MgCdTe2 [P-4m2] by r²SCAN -> lowest q = 0 optical phonon frequency ν_opt (minus sign if imaginary) 45.35 cm-1, orientation-averaged phonon thermal conductivity at room temperature 6.226 W m⁻¹ K⁻¹, κ_L perpendicular to c at room temperature 6.472 W m⁻¹ K⁻¹, lattice thermal conductivity κ_L along c at room temperature 5.734 W m⁻¹ K⁻¹, mean κ_lat of the monoisotopic crystal at room temperature 6.383 W m⁻¹ K⁻¹
CaPdCuZn [R3m, no. 160] by PET-MAD-S 1.6 (machine-learned potential) -> lowest q = 0 optical phonon frequency ν_opt (minus sign if imaginary) 89.42 cm-1
Pb5Se4Te [R-3m, no. 166] by SevenNet-0 (machine-learned potential) -> lowest q = 0 optical phonon frequency ν_opt (minus sign if imaginary) 25.59 cm-1
SnSTe [C2/m, no. 12], +1.6% biaxial strain in the (100) plane, other dimensions held by rVV10 -> lowest q = 0 optical phonon frequency ν_opt (minus sign if imaginary) 50.09 cm-1
Al [P6/mmm] by LDA -> lowest q = 0 optical phonon frequency ν_opt (minus sign if imaginary) -77.56 cm-1
Sc2SnP [Cmcm, no. 63], on the lattice of Sc2GaP by GGA-PBEsol -> lowest q = 0 optical phonon frequency ν_opt (minus sign if imaginary) 70.01 cm-1
PtNiCuAl3 [P4mm, no. 99] by GGA-PBEsol -> lowest q = 0 optical phonon frequency ν_opt (minus sign if imaginary) 88.59 cm-1
Ru2NiAl3 [P-3m1], +3% biaxial strain in the (0001) plane by SevenNet-0 (machine-learned potential) -> lowest q = 0 optical phonon frequency ν_opt (minus sign if imaginary) 53.83 cm-1
PtAg2Cu [Cmmm, no. 65] by GGA-PBEsol -> lowest q = 0 optical phonon frequency ν_opt (minus sign if imaginary) 57.06 cm-1, λ 0.135, mean free path of electrons at room temperature 31.14 nm
Sn6S2Se3Te [P2/m, no. 10] by MACE-MPA-0 (machine-learned potential) -> lowest q = 0 optical phonon frequency ν_opt (minus sign if imaginary) -47.53 cm-1
BaInGa3 [I-4m2], +2% biaxial strain in the (001) plane by GGA-PBEsol -> lowest q = 0 optical phonon frequency ν_opt (minus sign if imaginary) 50.39 cm-1
RhSn2 [I4/mcm], +1% biaxial strain in the (001) plane by GGA-PBEsol -> lowest q = 0 optical phonon frequency ν_opt (minus sign if imaginary) 81.97 cm-1